Calculated properties

Compound  Case  Method  Remark  log10 of an upper bound on the high-pressure rate constant in s⁻¹ at 200 °C  log10 of an upper bound on the high-pressure rate constant in s⁻¹ at 300 °C  log10 of an upper bound on the high-pressure rate constant in s⁻¹ at 400 °C
gas-phase reaction P(NH2)3 → P(NH2)2 + NH2  -  a collision-limit estimate on r2SCAN-D4//PBE0-D3(BJ)  not checked against measurements  -16.5  -10.4  -6.0
gas-phase reaction PH2(OtBu) → PH2 + OtBu  -  a collision-limit estimate on PBE0-D3(BJ)  not checked against measurements  -15.5  -9.5  -5.3
gas-phase reaction WO(OH)4 → WO(OH)3 + OH  -  a collision-limit estimate on PBE0-D3(BJ)  not checked against measurements  -24.0  -16.6  -11.5
gas-phase reaction SnCl3(NHEt) → SnCl3 + NHEt  -  a collision-limit estimate on PBE0-D3(BJ)  not checked against measurements  -9.0  -4.0  -0.5
gas-phase reaction HfCp(NH2)3 → HfCp(NH2)2 + NH2  -  a collision-limit estimate on ωB97M(2)//PBE0-D3(BJ)  not checked against measurements  -28.5  -20.3  -14.6
gas-phase reaction InMe2(dmae) → InMe2 + dmae  dmae: 2-dimethylaminoethoxo  a collision-limit estimate on CCSD(T)//PBE0-D3(BJ)  not checked against measurements  -25.0  -17.0  -11.4
gas-phase reaction GeH2Br2 → GeHBr2 + H  -  a collision-limit estimate on CCSD(T)//PBE0-D3(BJ)  not checked against measurements  -20.0  -13.6  -9.0
the gas-phase reaction ScCp2(iBu) → ScCp2 + iBu  -  a collision-limit estimate on PBE0-D3(BJ)  not checked against measurements  -4.7  -0.2  3.0
gas-phase reaction Te(SiMe3)2 → Te(SiMe3) + SiMe3  -  a collision-limit estimate on r2SCAN-D4//PBE0-D3(BJ)  not checked against measurements; spin-orbit coupling is treated only roughly  -10.4  -5.2  -1.5
gas-phase reaction [GaH2Et]2 → 2 GaH2Et  -  a collision-limit estimate on CCSD(T)//PBE0-D3(BJ)  not checked against measurements  7.6  9.8  11.3
gas-phase reaction SrMe2 → SrMe + Me  -  a collision-limit estimate on r2SCAN-D4//PBE0-D3(BJ)  not checked against measurements  -3.3  0.1  2.5
gas-phase reaction Si(allyl)Cl3 → SiCl3 + allyl  -  a collision-limit estimate on ωB97M-V//PBE0-D3(BJ)  not checked against measurements  -17.4  -11.0  -6.6
gas-phase reaction Ga(NH2)2(NMe2) → Ga(NH2)(NMe2) + NH2  -  a collision-limit estimate on r2SCAN-D4//PBE0-D3(BJ)  not checked against measurements  -19.8  -13.1  -8.5
gas-phase reaction SiF3(NiPr2) → SiF3 + NiPr2  -  a collision-limit estimate on PBE0-D3(BJ)  not checked against measurements  -26.2  -18.2  -12.5
the gas-phase reaction VCl3Br → VCl3 + Br  -  a collision-limit estimate on CCSD(T)//PBE0-D3(BJ)  not checked against measurements; the program warned about an electronic state  -11.5  -6.6  -3.1
gas-phase reaction Ti(MeCp)I3 → Ti(MeCp)I2 + I  -  a collision-limit estimate on r2SCAN-D4//PBE0-D3(BJ)  not checked against measurements  -8.0  -3.5  -0.4